Calculated properties

Crystal  Theory  Remark  Result
amorphous SiC:H (25 at.% Si, 35 at.% C and 40 at.% H, 2.067 g/cm3)  r2SCAN+rVV10  a learned potential made the glass  modulus of elasticity in tension 126 GPa; mean bond length 1.879 angstrom; E_form -0.0436 eV/atom; hydrostatic pressure -0.28 GPa
amorphous AsTeS (atomic ratio As:Te:S = 5:50:45)  r2SCAN+rVV10  a learned potential made the glass  modulus of elasticity in tension 15.5 GPa; average coordination number 2.16; E_form 0.115 eV/atom
amorphous SiC₁₉ (3.218 g/cm3)  r2SCAN+rVV10  a learned potential made the glass  modulus of elasticity in tension 702 GPa; average coordination number 3.86; mean bond length 1.583 angstrom; E_form 0.612 eV/atom; hydrostatic pressure 6.7 GPa